Crystal & Symmetry & System & Theory & Remark & Result \\
\hline
CrB-type BNi & - & antimony dopant on a nickel site, 1 of 12 replaced & r²SCAN & - & density of states within about 0.4 eV of the Fermi energy 0.433 states/eV per atom \\
Ba2HfO6Sc & No. 225 & neutral oxygen-site vacancy, 30-atom supercell & PBEsol & - & density of states within about 0.4 eV of the Fermi energy 0.485 states/eV per atom \\
AlCoSi & No. 216 & - & LDA & - & density of states within about 0.4 eV of the Fermi energy 0.627 states/eV per atom \\
La2NiPt3Si4 & No. 115 & neutral platinum-site vacancy (4-fold site), 30-atom supercell & r²SCAN+SOC & - & density of states within about 0.4 eV of the Fermi energy 0.487 states/eV per atom \\
Ca2ZrPt3Ge4 & P-4m2 & As substituting for Ge (site 2 of 3), 12.5% As & TPSS & - & density of states within about 0.4 eV of the Fermi energy 0.436 states/eV per atom \\
CoFeHfSi2 & No. 119 & gold dopant on a cobalt site, 1 of 5 replaced & LDA & - & density of states within about 0.4 eV of the Fermi energy 0.556 states/eV per atom \\
AgCa5 & No. 12 & - & HSE06 & - & density of states within about 0.4 eV of the Fermi energy 0.832 states/eV per atom \\
AlNb2Pt9 & No. 123 & - & r²SCAN+SOC & - & density of states within about 0.4 eV of the Fermi energy 0.696 states/eV per atom \\
Ir2TaTi5 & No. 115 & neutral titanium on the tantalum site, 32-atom supercell & rev-vdW-DF2 & - & density of states within about 0.4 eV of the Fermi energy 1.240 states/eV per atom \\
CuIn3Sc12 & No. 123 & - & PBEsol & doubtful & density of states within about 0.4 eV of the Fermi energy 1.264 states/eV per atom \\
CCrNZr & No. 160 & - & LDA & not the ground state & density of states within about 0.4 eV of the Fermi energy 0.619 states/eV per atom; spin polarization near the Fermi level 47.97 %; largest on-site spin moment 2.163 μB \\
B2Mo5P & No. 69 & sulfur dopant on a phosphorus site, 1 of 4 replaced & r²SCAN+SOC & - & density of states within about 0.4 eV of the Fermi energy 0.611 states/eV per atom \\
CuNb6Pb & No. 200 & - & rVV10 & - & density of states within about 0.4 eV of the Fermi energy 1.321 states/eV per atom; mixing energy relative to Nb3Cu and Nb3Pb in the Pm-3n structure 64.49 meV/atom \\
AlMo5Nb6 & No. 12 & neutral niobium-site vacancy (next to 1 Al, 7 Mo and 6 Nb), 24-atom supercell & PBEsol & - & density of states within about 0.4 eV of the Fermi energy 0.785 states/eV per atom \\
FeNi2Pd2Zr & No. 44 & - & LAK & - & density of states within about 0.4 eV of the Fermi energy 0.715 states/eV per atom; spin polarization near the Fermi level -55.30 %; largest on-site spin moment 3.297 μB \\
CaMnRuGe2 & I-4m2 & Zr substituting for Ca, 1 in 5 & HSE06 & - & density of states within about 0.4 eV of the Fermi energy 0.314 states/eV per atom; spin polarization near the Fermi level -1.34 %; total magnetic moment per cell 17.07 μB; largest on-site spin moment 4.083 μB \\
C4HfNb2Ta & No. 160 & boron dopant on a carbon site (next to 3 Hf and 3 Nb), 1 of 16 replaced & HSEsol & - & density of states within about 0.4 eV of the Fermi energy 0.256 states/eV per atom \\
CuGe3Pt4Y2 & No. 115 & - & r²SCAN+SOC & - & density of states within about 0.4 eV of the Fermi energy 0.504 states/eV per atom \\
AlFe14Si & No. 123 & neutral iron-site vacancy (site 4 of 5), 32-atom supercell & PBEsol & - & density of states within about 0.4 eV of the Fermi energy 1.001 states/eV per atom; spin polarization near the Fermi level 5.35 %; total magnetic moment per cell 55.31 μB; largest on-site spin moment 2.294 μB \\
ε-FeSi-type NiSi & - & bismuth dopant on a nickel site, 1 of 16 replaced & HSE12s & doubtful: the average over energy may be far from the value at the Fermi level itself, and can even change the other way & density of states within about 0.4 eV of the Fermi energy 0.286 states/eV per atom \\
Au2InPd & No. 123 & mercury dopant on a gold site, 1 of 16 replaced & HSE06 & - & density of states within about 0.4 eV of the Fermi energy 0.336 states/eV per atom \\
MoNi2Cu & P4/mmm & Zn substituting for Ni, 1 in 16 & vdW-DF3-opt1 & - & density of states within about 0.4 eV of the Fermi energy 0.757 states/eV per atom \\
IrCu7 & Fm-3m & Ag substituting for Cu (next to 10 Cu and 2 Ir), 1 in 28 & HSE06 & - & density of states within about 0.4 eV of the Fermi energy 0.318 states/eV per atom \\
Ca2Rh4SbSn3 & No. 21 & gallium dopant on a tin site (4-fold site), 1 of 9 replaced & BEEF-vdW & - & density of states within about 0.4 eV of the Fermi energy 0.515 states/eV per atom \\
Cu2GeTe3 & No. 1 & neutral tellurium on the germanium site (site 3 of 4), 24-atom supercell & PBEsol & - & density of states within about 0.4 eV of the Fermi energy 0.376 states/eV per atom \\
In2BiSe4 & Imma & Pb substituting for In (6-fold site), 1 in 8 & LDA & - & density of states within about 0.4 eV of the Fermi energy 0.197 states/eV per atom \\
GeMo3Nb3Pb & No. 146 & - & r²SCAN & - & density of states within about 0.4 eV of the Fermi energy 0.433 states/eV per atom \\
Pt3S2Se8Ta2 & No. 12 & - & r²SCAN+D3(BJ)-ATM & - & density of states within about 0.4 eV of the Fermi energy 0.281 states/eV per atom \\
CaO10V4 & No. 6 & zirconium dopant on a vanadium site (site 1 of 4), 1 of 8 replaced & PBEsol & - & density of states within about 0.4 eV of the Fermi energy 0.242 states/eV per atom; spin polarization near the Fermi level 9.91 %; total magnetic moment per cell 0.535 μB; largest on-site spin moment 0.361 μB \\
Sr2PdZn3Ga4 & C222 & Pb substituting for Ga (site 2 of 3), 1 in 12 & HSE06 & - & density of states within about 0.4 eV of the Fermi energy 0.352 states/eV per atom \\
C2N2Nb3Ti & No. 160 & neutral titanium-site vacancy, 32-atom supercell & LDA & - & density of states within about 0.4 eV of the Fermi energy 0.339 states/eV per atom \\
AuPd4 & No. 71 & - & r²SCAN+SOC & - & density of states within about 0.4 eV of the Fermi energy 1.462 states/eV per atom \\